Relaxed structures from a DFT study of Ru(acac)2(CO)2 adsorbed on Ru(10-11)

They can include metastable forms and reference structures, such as a clean host or a free molecule. Learned potentials proposed many of the starting structures, and made any amorphous part.

A slab (C12H14O6Ru97), relaxed in rev-vdW-DF2 with the first 48 atoms held:
129
Lattice="12.7002 0 0 -2.2867 12.4927 0 0 0 27.5" pbc="T T F"
Ru -0.196 1.928 6
Ru 6.154 1.928 6
Ru 1.54 4.01 6
Ru 7.89 4.01 6
Ru 3.275 6.092 6
Ru 9.625 6.092 6
Ru -1.339 8.174 6
Ru 5.011 8.174 6
Ru 0.396 10.256 6
Ru 6.746 10.256 6
Ru 2.132 12.338 6
Ru 8.482 12.338 6
Ru 2.401 1.528 6.343
Ru 8.751 1.528 6.343
Ru 4.136 3.61 6.343
Ru 10.486 3.61 6.343
Ru -0.478 5.692 6.343
Ru 5.872 5.692 6.343
Ru 1.257 7.774 6.343
Ru 7.607 7.774 6.343
Ru 2.993 9.856 6.343
Ru 9.343 9.856 6.343
Ru -1.622 11.938 6.343
Ru 4.728 11.938 6.343
Ru 4.419 1.61 8.058
Ru 10.769 1.61 8.058
Ru -0.196 3.692 8.058
Ru 6.154 3.692 8.058
Ru 1.54 5.774 8.058
Ru 7.89 5.774 8.058
Ru 3.275 7.856 8.058
Ru 9.625 7.856 8.058
Ru -1.339 9.939 8.058
Ru 5.011 9.939 8.058
Ru 0.396 12.021 8.058
Ru 6.746 12.021 8.058
Ru 0.665 1.21 8.401
Ru 7.015 1.21 8.401
Ru 2.401 3.292 8.401
Ru 8.751 3.292 8.401
Ru 4.136 5.374 8.401
Ru 10.486 5.374 8.401
Ru -0.478 7.456 8.401
Ru 5.872 7.456 8.401
Ru 1.257 9.539 8.401
Ru 7.607 9.539 8.401
Ru 2.993 11.621 8.401
Ru 9.343 11.621 8.401
Ru 2.684 1.296 10.148
Ru 4.414 3.386 10.146
Ru 10.765 3.361 10.138
Ru 7.887 7.548 10.134
Ru 9.617 9.621 10.127
Ru 5.003 11.707 10.147
Ru 9.025 1.302 10.163
Ru -0.211 5.457 10.166
Ru 6.149 5.473 10.156
Ru 1.524 7.554 10.153
Ru 3.268 9.626 10.15
Ru -1.341 11.707 10.15
Ru 5.278 0.9 10.476
Ru 11.614 0.907 10.487
Ru 0.66 2.995 10.456
Ru 7.038 2.997 10.514
Ru 8.752 5.046 10.515
Ru 2.381 5.065 10.474
Ru 4.123 7.141 10.466
Ru 10.472 7.151 10.472
Ru -0.486 9.228 10.486
Ru 5.87 9.225 10.473
Ru 1.259 11.307 10.48
Ru 7.601 11.322 10.483
Ru 7.283 0.941 12.137
Ru 0.978 0.958 12.13
Ru 2.71 3.028 12.129
Ru 4.429 5.123 12.13
Ru 6.156 7.235 12.13
Ru 1.572 9.294 12.143
Ru 7.913 9.276 12.133
Ru 3.305 11.361 12.145
Ru 9.68 11.35 12.129
Ru 9.051 3.04 12.2
Ru 10.8 5.139 12.203
Ru -0.147 7.226 12.174
Ru 9.891 0.506 12.433
Ru 3.544 0.584 12.424
Ru 5.256 2.642 12.417
Ru 0.725 4.735 12.433
Ru 2.416 6.829 12.412
Ru 4.126 8.907 12.43
Ru -0.466 11.013 12.422
Ru 5.859 10.97 12.418
Ru 11.667 2.62 12.546
Ru 6.994 4.748 12.496
Ru 8.738 6.793 12.509
Ru 10.479 8.978 12.502
C 10.439 6.606 13.533
O 11.278 7.554 13.922
O 9.481 3.253 14.27
H 9.434 0.52 14.405
C 10.578 2.439 14.443
O 7.36 4.971 14.678
C 11.883 2.971 14.754
H 4.717 4.169 14.781
Ru 9.449 5.274 14.946
H 4.93 5.923 14.856
C 10.215 1.087 15.005
H -0.07 2.213 15.018
H 11.092 0.451 15.169
H 1.657 3.871 15.183
C -0.474 4.276 15.248
C 5.094 4.99 15.424
O 11.432 5.245 15.477
C 0.937 4.49 15.74
C 6.549 4.803 15.694
H 1.209 5.551 15.656
C 9.176 6.898 15.784
H 9.677 1.232 15.96
H 4.509 5.008 16.353
O 8.986 7.878 16.367
O 9.312 4.227 16.744
H 0.983 4.205 16.806
C 6.947 4.433 16.979
C 8.236 4.062 17.407
H 6.144 4.312 17.704
H 8.803 2.378 18.594
C 8.412 3.396 18.747
H 7.473 3.336 19.308
H 9.162 3.946 19.334

A slab (C12H14O6Ru97), relaxed in rev-vdW-DF2 with the first 48 atoms held:
129
Lattice="12.7002 0 0 -2.2867 12.4927 0 0 0 27.5" pbc="T T F"
Ru -0.196 1.928 6
Ru 6.154 1.928 6
Ru 1.54 4.01 6
Ru 7.89 4.01 6
Ru 3.275 6.092 6
Ru 9.625 6.092 6
Ru -1.339 8.174 6
Ru 5.011 8.174 6
Ru 0.396 10.256 6
Ru 6.746 10.256 6
Ru 2.132 12.338 6
Ru 8.482 12.338 6
Ru 2.401 1.528 6.343
Ru 8.751 1.528 6.343
Ru 4.136 3.61 6.343
Ru 10.486 3.61 6.343
Ru -0.478 5.692 6.343
Ru 5.872 5.692 6.343
Ru 1.257 7.774 6.343
Ru 7.607 7.774 6.343
Ru 2.993 9.856 6.343
Ru 9.343 9.856 6.343
Ru -1.622 11.938 6.343
Ru 4.728 11.938 6.343
Ru 4.419 1.61 8.058
Ru 10.769 1.61 8.058
Ru -0.196 3.692 8.058
Ru 6.154 3.692 8.058
Ru 1.54 5.774 8.058
Ru 7.89 5.774 8.058
Ru 3.275 7.856 8.058
Ru 9.625 7.856 8.058
Ru -1.339 9.939 8.058
Ru 5.011 9.939 8.058
Ru 0.396 12.021 8.058
Ru 6.746 12.021 8.058
Ru 0.665 1.21 8.401
Ru 7.015 1.21 8.401
Ru 2.401 3.292 8.401
Ru 8.751 3.292 8.401
Ru 4.136 5.374 8.401
Ru 10.486 5.374 8.401
Ru -0.478 7.456 8.401
Ru 5.872 7.456 8.401
Ru 1.257 9.539 8.401
Ru 7.607 9.539 8.401
Ru 2.993 11.621 8.401
Ru 9.343 11.621 8.401
Ru 9.016 1.308 10.143
Ru 4.42 3.381 10.128
Ru 10.757 3.375 10.149
Ru -0.206 5.468 10.148
Ru 6.146 5.462 10.147
Ru 3.267 9.621 10.144
Ru 5.009 11.711 10.148
Ru 2.676 1.305 10.159
Ru 1.528 7.546 10.15
Ru 7.88 7.546 10.155
Ru 9.621 9.638 10.165
Ru -1.352 11.704 10.184
Ru 5.263 0.905 10.465
Ru 11.614 0.883 10.502
Ru 0.668 2.974 10.481
Ru 7.007 2.975 10.481
Ru 2.4 5.036 10.492
Ru 8.747 5.067 10.471
Ru 4.126 7.14 10.479
Ru 10.48 7.162 10.477
Ru -0.491 9.248 10.499
Ru 5.858 9.222 10.475
Ru 1.229 11.307 10.477
Ru 7.609 11.316 10.481
Ru 0.946 0.993 12.103
Ru 7.313 0.961 12.134
Ru 9.052 3.058 12.138
Ru 4.445 5.136 12.147
Ru 10.781 5.135 12.137
Ru -0.178 7.217 12.146
Ru 6.175 7.197 12.142
Ru 1.565 9.272 12.139
Ru 7.905 9.252 12.123
Ru 3.302 11.351 12.126
Ru 2.652 3.026 12.216
Ru 9.643 11.377 12.191
Ru 5.305 2.68 12.405
Ru 11.64 2.698 12.432
Ru 7.009 4.746 12.422
Ru 0.638 4.775 12.414
Ru 2.394 6.822 12.425
Ru 8.75 6.809 12.428
Ru 4.122 8.902 12.418
Ru 10.486 8.864 12.432
Ru 5.834 10.979 12.406
Ru 3.653 0.56 12.508
Ru -0.433 10.974 12.519
Ru 9.889 0.571 12.589
O 0.808 1.608 14.101
C 2.048 2.31 14.215
O 9.46 11.696 14.282
H 7.742 9.752 14.385
C 8.099 11.907 14.397
C 3.173 1.382 14.491
O -0.31 11.678 14.538
C 0.873 12.429 14.552
H 1.13 4.215 14.723
H 6.254 10.751 14.701
C 9.871 0.704 14.8
H 8.782 0.749 14.938
H 2.112 10.708 14.941
C 7.353 10.677 14.861
H 4.04 1.854 14.969
C 1.903 3.521 15.118
H 2.848 4.075 15.198
C 1.955 11.724 15.334
H 2.907 12.271 15.28
H 8.877 3.054 15.407
Ru 0.422 0.139 15.577
C 10.551 1.691 15.582
H 10.476 3.826 15.585
C 9.85 2.98 15.909
H 7.49 10.543 15.953
O 11.686 1.532 16.134
H 1.566 3.225 16.128
H 1.65 11.639 16.393
C 10.438 11.261 16.773
C 1.559 0.808 16.887
H 9.725 3.06 17
O 10.2 10.404 17.512
O 2.217 1.15 17.776

A slab (C12H14O6Ru97), relaxed in rev-vdW-DF2 with the first 48 atoms held:
129
Lattice="12.7002 0 0 -2.2867 12.4927 0 0 0 27.5" pbc="T T F"
Ru -0.196 1.928 6
Ru 6.154 1.928 6
Ru 1.54 4.01 6
Ru 7.89 4.01 6
Ru 3.275 6.092 6
Ru 9.625 6.092 6
Ru -1.339 8.174 6
Ru 5.011 8.174 6
Ru 0.396 10.256 6
Ru 6.746 10.256 6
Ru 2.132 12.338 6
Ru 8.482 12.338 6
Ru 2.401 1.528 6.343
Ru 8.751 1.528 6.343
Ru 4.136 3.61 6.343
Ru 10.486 3.61 6.343
Ru -0.478 5.692 6.343
Ru 5.872 5.692 6.343
Ru 1.257 7.774 6.343
Ru 7.607 7.774 6.343
Ru 2.993 9.856 6.343
Ru 9.343 9.856 6.343
Ru -1.622 11.938 6.343
Ru 4.728 11.938 6.343
Ru 4.419 1.61 8.058
Ru 10.769 1.61 8.058
Ru -0.196 3.692 8.058
Ru 6.154 3.692 8.058
Ru 1.54 5.774 8.058
Ru 7.89 5.774 8.058
Ru 3.275 7.856 8.058
Ru 9.625 7.856 8.058
Ru -1.339 9.939 8.058
Ru 5.011 9.939 8.058
Ru 0.396 12.021 8.058
Ru 6.746 12.021 8.058
Ru 0.665 1.21 8.401
Ru 7.015 1.21 8.401
Ru 2.401 3.292 8.401
Ru 8.751 3.292 8.401
Ru 4.136 5.374 8.401
Ru 10.486 5.374 8.401
Ru -0.478 7.456 8.401
Ru 5.872 7.456 8.401
Ru 1.257 9.539 8.401
Ru 7.607 9.539 8.401
Ru 2.993 11.621 8.401
Ru 9.343 11.621 8.401
Ru 2.677 1.301 10.147
Ru 4.416 3.376 10.123
Ru 10.762 3.38 10.149
Ru -0.209 5.463 10.147
Ru 1.529 7.545 10.144
Ru 3.268 9.629 10.132
Ru -1.344 11.717 10.146
Ru 9.02 1.301 10.155
Ru 6.136 5.456 10.158
Ru 7.901 7.551 10.166
Ru 9.621 9.629 10.172
Ru 5.009 11.704 10.172
Ru 5.275 0.908 10.484
Ru 11.626 0.901 10.482
Ru 0.659 2.983 10.482
Ru 7 2.991 10.475
Ru 2.421 5.06 10.499
Ru 8.73 5.077 10.489
Ru 4.114 7.136 10.46
Ru 10.454 7.155 10.499
Ru -0.494 9.235 10.47
Ru 5.859 9.25 10.463
Ru 1.258 11.3 10.476
Ru 7.591 11.294 10.509
Ru 6.147 7.231 12.032
Ru 0.977 0.971 12.14
Ru 7.313 0.966 12.144
Ru 2.694 3.033 12.148
Ru 9.061 3.038 12.147
Ru 10.795 5.115 12.14
Ru -0.178 7.2 12.138
Ru 1.56 9.282 12.139
Ru 3.294 11.341 12.142
Ru 9.666 11.422 12.133
Ru 4.438 5.202 12.228
Ru 7.938 9.292 12.278
Ru 3.543 0.58 12.419
Ru 9.883 0.599 12.423
Ru 5.256 2.651 12.406
Ru 11.618 2.664 12.429
Ru 0.649 4.736 12.423
Ru 2.344 6.831 12.419
Ru -0.452 11.013 12.41
Ru 7.03 4.679 12.543
Ru 8.757 6.727 12.501
Ru 4.104 8.879 12.471
Ru 10.607 8.913 12.463
Ru 5.867 10.993 12.5
O 5.31 7.539 13.913
C 8.768 9.198 14.002
C 4.888 6.177 14.157
C 5.988 5.257 14.503
O 8.012 6.704 14.517
O 9.911 9.226 14.489
C 7.4 5.471 14.628
H 2.851 6.784 14.659
O 5.845 10.258 14.797
H 3.524 11.755 14.788
Ru 6.998 8.532 14.896
H 5.634 4.35 15.004
C 3.659 6.118 15.043
H 9.253 4.497 15.141
H 3.263 5.095 15.091
H 7.278 0.15 15.21
H 7.803 3.503 15.447
C 8.208 4.523 15.483
C 4.298 11.87 15.576
C 5.01 10.569 15.751
H 3.886 6.47 16.062
C 7.996 9.279 16.241
H 8.193 4.885 16.527
O 5.95 7.732 16.522
H 3.807 12.197 16.501
C 4.726 9.778 16.872
C 5.152 8.476 17.198
O 8.518 9.737 17.165
H 4.031 10.227 17.58
H 4.488 6.778 18.335
C 4.655 7.853 18.478
H 3.737 8.329 18.842
H 5.436 7.962 19.248

A slab (C12H14O6Ru97), relaxed in rev-vdW-DF2 with the first 48 atoms held:
129
Lattice="12.7002 0 0 -2.2867 12.4927 0 0 0 27.5" pbc="T T F"
Ru -0.196 1.928 6
Ru 6.154 1.928 6
Ru 1.54 4.01 6
Ru 7.89 4.01 6
Ru 3.275 6.092 6
Ru 9.625 6.092 6
Ru -1.339 8.174 6
Ru 5.011 8.174 6
Ru 0.396 10.256 6
Ru 6.746 10.256 6
Ru 2.132 12.338 6
Ru 8.482 12.338 6
Ru 2.401 1.528 6.343
Ru 8.751 1.528 6.343
Ru 4.136 3.61 6.343
Ru 10.486 3.61 6.343
Ru -0.478 5.692 6.343
Ru 5.872 5.692 6.343
Ru 1.257 7.774 6.343
Ru 7.607 7.774 6.343
Ru 2.993 9.856 6.343
Ru 9.343 9.856 6.343
Ru -1.622 11.938 6.343
Ru 4.728 11.938 6.343
Ru 4.419 1.61 8.058
Ru 10.769 1.61 8.058
Ru -0.196 3.692 8.058
Ru 6.154 3.692 8.058
Ru 1.54 5.774 8.058
Ru 7.89 5.774 8.058
Ru 3.275 7.856 8.058
Ru 9.625 7.856 8.058
Ru -1.339 9.939 8.058
Ru 5.011 9.939 8.058
Ru 0.396 12.021 8.058
Ru 6.746 12.021 8.058
Ru 0.665 1.21 8.401
Ru 7.015 1.21 8.401
Ru 2.401 3.292 8.401
Ru 8.751 3.292 8.401
Ru 4.136 5.374 8.401
Ru 10.486 5.374 8.401
Ru -0.478 7.456 8.401
Ru 5.872 7.456 8.401
Ru 1.257 9.539 8.401
Ru 7.607 9.539 8.401
Ru 2.993 11.621 8.401
Ru 9.343 11.621 8.401
Ru 9.005 1.304 10.089
Ru 10.758 3.38 10.144
Ru 5.007 11.718 10.119
Ru 2.682 1.293 10.161
Ru 4.418 3.373 10.155
Ru -0.198 5.46 10.151
Ru 6.148 5.457 10.152
Ru 1.534 7.536 10.154
Ru 7.893 7.543 10.155
Ru 3.278 9.628 10.154
Ru 9.619 9.64 10.156
Ru -1.345 11.699 10.176
Ru 5.275 0.891 10.475
Ru 11.623 0.88 10.487
Ru 0.668 2.981 10.477
Ru 7.014 2.975 10.474
Ru 2.4 5.055 10.481
Ru 8.74 5.079 10.485
Ru 4.132 7.141 10.478
Ru 10.474 7.151 10.479
Ru -0.487 9.239 10.487
Ru 5.871 9.232 10.488
Ru 1.237 11.303 10.502
Ru 7.606 11.314 10.5
Ru 7.344 0.942 12.116
Ru 0.984 0.985 12.135
Ru 2.714 3.041 12.149
Ru 9.074 3.012 12.123
Ru 4.446 5.112 12.146
Ru 10.799 5.101 12.124
Ru -0.165 7.194 12.144
Ru 6.174 7.186 12.128
Ru 1.576 9.271 12.143
Ru 7.89 9.252 12.129
Ru 3.351 11.346 12.128
Ru 9.616 11.417 12.164
Ru 3.57 0.582 12.435
Ru 5.291 2.654 12.423
Ru 11.639 2.675 12.414
Ru 0.664 4.734 12.423
Ru 7.001 4.717 12.42
Ru 2.401 6.82 12.423
Ru 4.127 8.881 12.427
Ru 9.894 0.598 12.53
Ru 8.734 6.747 12.473
Ru 10.534 8.934 12.541
Ru 5.912 10.946 12.544
Ru -0.429 10.962 12.498
C 9.965 8.035 14.123
O 9.316 11.508 14.187
C 8.047 12.07 14.364
C 6.946 11.07 14.543
H 3.336 0.6 14.583
O 9.488 6.991 14.563
H 1.786 11.427 14.636
O -0.723 10.86 14.724
H 6.005 11.546 14.877
H 11.214 1.362 15.239
C 7.13 9.818 15.242
Ru 10.158 9.874 15.179
C 1.209 12.168 15.213
H 9.429 1.319 15.323
C 10.342 0.709 15.393
H 5.955 8.027 15.375
H 4.979 9.53 15.362
O 8.226 9.267 15.588
C -0.128 11.628 15.605
C 5.91 9.071 15.721
H 4.075 0.016 16.081
C 11.045 8.671 16.267
H 10.393 0.273 16.407
H 5.92 9.054 16.823
O 9.847 11.08 16.844
C -0.648 12.01 16.841
O -1.081 7.974 16.991
H 2.295 0.145 17.443
C -1.942 11.806 17.362
H 12.006 0.896 18.349
C 12.642 0.038 18.619
H 0.809 0.414 19.175
H 9.759 11.865 19.256

A slab (C12H14O6Ru97), relaxed in rev-vdW-DF2 with the first 48 atoms held:
129
Lattice="12.7002 0 0 -2.2867 12.4927 0 0 0 27.5" pbc="T T F"
Ru -0.196 1.928 6
Ru 6.154 1.928 6
Ru 1.54 4.01 6
Ru 7.89 4.01 6
Ru 3.275 6.092 6
Ru 9.625 6.092 6
Ru -1.339 8.174 6
Ru 5.011 8.174 6
Ru 0.396 10.256 6
Ru 6.746 10.256 6
Ru 2.132 12.338 6
Ru 8.482 12.338 6
Ru 2.401 1.528 6.343
Ru 8.751 1.528 6.343
Ru 4.136 3.61 6.343
Ru 10.486 3.61 6.343
Ru -0.478 5.692 6.343
Ru 5.872 5.692 6.343
Ru 1.257 7.774 6.343
Ru 7.607 7.774 6.343
Ru 2.993 9.856 6.343
Ru 9.343 9.856 6.343
Ru -1.622 11.938 6.343
Ru 4.728 11.938 6.343
Ru 4.419 1.61 8.058
Ru 10.769 1.61 8.058
Ru -0.196 3.692 8.058
Ru 6.154 3.692 8.058
Ru 1.54 5.774 8.058
Ru 7.89 5.774 8.058
Ru 3.275 7.856 8.058
Ru 9.625 7.856 8.058
Ru -1.339 9.939 8.058
Ru 5.011 9.939 8.058
Ru 0.396 12.021 8.058
Ru 6.746 12.021 8.058
Ru 0.665 1.21 8.401
Ru 7.015 1.21 8.401
Ru 2.401 3.292 8.401
Ru 8.751 3.292 8.401
Ru 4.136 5.374 8.401
Ru 10.486 5.374 8.401
Ru -0.478 7.456 8.401
Ru 5.872 7.456 8.401
Ru 1.257 9.539 8.401
Ru 7.607 9.539 8.401
Ru 2.993 11.621 8.401
Ru 9.343 11.621 8.401
Ru 2.684 1.296 10.149
Ru 7.854 7.546 10.13
Ru 3.268 9.631 10.118
Ru -1.339 11.711 10.15
Ru 4.982 11.712 10.121
Ru 9.015 1.306 10.155
Ru 4.409 3.387 10.155
Ru 10.764 3.376 10.169
Ru -0.199 5.452 10.178
Ru 6.131 5.47 10.159
Ru 1.534 7.544 10.15
Ru 9.617 9.627 10.157
Ru 5.275 0.91 10.48
Ru 11.618 0.904 10.463
Ru 0.658 2.992 10.467
Ru 7.028 2.99 10.503
Ru 2.39 5.061 10.474
Ru 8.774 5.053 10.488
Ru 4.133 7.144 10.485
Ru 10.464 7.141 10.497
Ru -0.5 9.229 10.479
Ru 5.878 9.243 10.477
Ru 1.25 11.304 10.474
Ru 7.59 11.312 10.496
Ru 1 0.949 12.132
Ru 7.295 0.927 12.133
Ru 2.703 3.032 12.142
Ru 4.391 5.115 12.145
Ru -0.142 7.213 12.13
Ru 1.591 9.274 12.136
Ru 7.936 9.342 12.148
Ru 3.297 11.359 12.124
Ru 9.673 11.399 12.116
Ru 9.038 3.029 12.208
Ru 10.776 5.178 12.163
Ru 6.107 7.23 12.159
Ru 9.884 0.529 12.406
Ru 3.549 0.579 12.424
Ru 5.252 2.645 12.43
Ru 2.379 6.819 12.424
Ru 8.707 6.823 12.408
Ru 10.559 8.927 12.443
Ru -0.46 11 12.418
Ru 11.649 2.554 12.487
Ru 0.653 4.701 12.531
Ru 6.984 4.703 12.533
Ru 4.087 8.896 12.511
Ru 5.868 10.977 12.517
O 5.558 8.347 13.914
O 11.062 5.503 14.178
C 6.262 9.519 14.205
O 9.45 3.071 14.275
C 7.742 9.44 14.33
O 8.181 7.077 14.411
H 10.655 9.296 14.44
C 10.728 2.546 14.464
C 6.866 4.563 14.526
C -0.51 4.732 14.457
Ru 8.957 5.047 14.455
C 8.635 8.328 14.485
H 9.916 0.524 14.617
C 11.951 3.292 14.587
H 8.167 10.372 14.721
C 10.022 8.547 15.024
H 0.062 2.748 15.079
H 10.564 7.598 15.114
C 10.617 1.211 15.162
H 0.604 6.412 15.243
H 4.522 10.413 15.175
H 11.592 0.717 15.256
C 5.6 10.294 15.348
O 6.117 4.329 15.412
C 0.379 5.369 15.507
H 6.046 11.291 15.477
H 1.327 4.823 15.61
H 9.971 9.046 16.009
H 10.159 1.346 16.159
C 8.863 4.976 16.326
H 5.748 9.726 16.285
H -0.139 5.352 16.485
O 8.751 4.982 17.478

A slab (C12H14O6Ru97), relaxed in rev-vdW-DF2 with the first 48 atoms held:
129
Lattice="12.7002 0 0 -2.2867 12.4927 0 0 0 27.5" pbc="T T F"
Ru -0.196 1.928 6
Ru 6.154 1.928 6
Ru 1.54 4.01 6
Ru 7.89 4.01 6
Ru 3.275 6.092 6
Ru 9.625 6.092 6
Ru -1.339 8.174 6
Ru 5.011 8.174 6
Ru 0.396 10.256 6
Ru 6.746 10.256 6
Ru 2.132 12.338 6
Ru 8.482 12.338 6
Ru 2.401 1.528 6.343
Ru 8.751 1.528 6.343
Ru 4.136 3.61 6.343
Ru 10.486 3.61 6.343
Ru -0.478 5.692 6.343
Ru 5.872 5.692 6.343
Ru 1.257 7.774 6.343
Ru 7.607 7.774 6.343
Ru 2.993 9.856 6.343
Ru 9.343 9.856 6.343
Ru -1.622 11.938 6.343
Ru 4.728 11.938 6.343
Ru 4.419 1.61 8.058
Ru 10.769 1.61 8.058
Ru -0.196 3.692 8.058
Ru 6.154 3.692 8.058
Ru 1.54 5.774 8.058
Ru 7.89 5.774 8.058
Ru 3.275 7.856 8.058
Ru 9.625 7.856 8.058
Ru -1.339 9.939 8.058
Ru 5.011 9.939 8.058
Ru 0.396 12.021 8.058
Ru 6.746 12.021 8.058
Ru 0.665 1.21 8.401
Ru 7.015 1.21 8.401
Ru 2.401 3.292 8.401
Ru 8.751 3.292 8.401
Ru 4.136 5.374 8.401
Ru 10.486 5.374 8.401
Ru -0.478 7.456 8.401
Ru 5.872 7.456 8.401
Ru 1.257 9.539 8.401
Ru 7.607 9.539 8.401
Ru 2.993 11.621 8.401
Ru 9.343 11.621 8.401
Ru 9.016 1.3 10.133
Ru 10.75 3.4 10.12
Ru -0.21 5.474 10.147
Ru 1.525 7.538 10.147
Ru 7.876 7.55 10.145
Ru 3.266 9.629 10.145
Ru 9.621 9.634 10.148
Ru 5.011 11.712 10.149
Ru 2.68 1.304 10.17
Ru 4.409 3.39 10.162
Ru 6.137 5.463 10.165
Ru -1.355 11.709 10.153
Ru 5.257 0.917 10.492
Ru 11.614 0.902 10.501
Ru 0.672 2.946 10.489
Ru 6.995 2.984 10.49
Ru 2.42 5.045 10.501
Ru 8.732 5.071 10.468
Ru 4.13 7.12 10.502
Ru 10.49 7.152 10.477
Ru -0.488 9.247 10.468
Ru 5.864 9.233 10.475
Ru 1.239 11.324 10.475
Ru 7.62 11.308 10.483
Ru 7.348 0.927 12.139
Ru 9.018 3.054 12.115
Ru 10.779 5.143 12.125
Ru -0.183 7.226 12.142
Ru 6.193 7.248 12.132
Ru 1.583 9.278 12.127
Ru 7.905 9.275 12.139
Ru 3.327 11.345 12.13
Ru 0.953 0.934 12.165
Ru 2.669 3.062 12.178
Ru 4.426 5.164 12.189
Ru 9.668 11.381 12.25
Ru 11.589 2.667 12.4
Ru 8.76 6.843 12.409
Ru 2.371 6.858 12.424
Ru 4.13 8.911 12.42
Ru 10.483 8.875 12.413
Ru -0.434 10.923 12.414
Ru 5.862 10.97 12.427
Ru 3.6 0.519 12.475
Ru 9.889 0.603 12.519
Ru 5.363 2.604 12.479
Ru 7.08 4.756 12.479
Ru 0.663 4.755 12.58
O 0.783 0.505 14.18
O 2.804 2.957 14.239
O 4.536 5.099 14.218
H 7.496 5.225 14.301
C 10.217 12.009 14.301
H 1.055 12.411 14.261
C 3.881 2.152 14.439
O 11.335 2.392 14.411
Ru 0.716 2.633 14.431
C 8.816 12.403 14.406
C 10.551 1.246 14.513
C 5.459 4.189 14.48
C 0.369 4.827 14.528
C 5.163 2.785 14.635
H 8.194 11.635 14.874
C 3.671 0.775 14.982
C 6.762 4.699 15.031
H -1.039 10.515 14.951
H 5.928 2.178 15.126
H 8.866 2.381 15.201
H 9.965 10.091 15.289
C 10.68 10.925 15.255
H 4.578 0.392 15.463
H 8.725 0.624 15.501
C 9.419 1.475 15.49
H 7.346 3.923 15.539
O 0.077 5.502 15.452
H 2.815 0.775 15.675
H 6.545 5.537 15.712
C 0.787 2.826 16.292
H -1.91 11.344 16.274
H 9.829 1.625 16.506
O 0.798 2.974 17.441
